Simulation summary

Calculations on Zr₄Co₇Ge₆ (Im3̄m, cubic) with MACE-MPA-0 (machine-learned potential) yield a formation energy of -0.6 eV atom⁻¹. Calculations on SrPbTi₂O₆ (P4mm, tetragonal) with PBEsol yield a volume per atom of 12 Å^3/atom.